Calculated properties

NiS2O6F2 (P-3) | r²SCAN+U+rVV10 | 3d orbital population per Ni atom (occupied states) 8.2 | barycentre of the filled part of the Ni 3d band referenced to the valence band edge E<sub>v</sub> -2.16 eV | 3p orbital population per S atom (occupied states) 1.3 | barycentre of the filled part of the S 3p band referenced to the valence band edge E<sub>v</sub> -6.55 eV | 2p orbital population per O atom (occupied states) 4.9 | barycentre of the filled part of the O 2p band referenced to the valence band edge E<sub>v</sub> -3.21 eV
Ce2HfNbN5 (Cmc21) | r²SCAN | 4d orbital population per Nb atom (occupied states) 2.9 | niobium 4d band centre (filled states only, Fermi level at zero) -5.07 eV | 2p orbital population per N atom (occupied states) 4.0 | nitrogen 2p band centre (filled states only, Fermi level at zero) -3.92 eV
Fe<sub>2</sub>VSe<sub>4</sub> (#12) | r²SCAN | 3d orbital population per Fe atom (occupied states) 6.4 | iron 3d band centre (filled states only, Fermi level at zero) -3.77 eV | 3d orbital population per V atom (occupied states) 3.8 | vanadium 3d band centre (filled states only, Fermi level at zero) -1.89 eV | 4p orbital population per Se atom (occupied states) 4.6 | selenium 4p band centre (filled states only, Fermi level at zero) -3.48 eV
Y<sub>3</sub>Ni<sub>2</sub>PtIn<sub>3</sub> (#189) | r²SCAN | 5s orbital population per In atom (occupied states) 1.2 | indium 5s band centre (filled states only, Fermi level at zero) -5.92 eV | 5p orbital population per In atom (occupied states) 2.3 | indium 5p band centre (filled states only, Fermi level at zero) -2.48 eV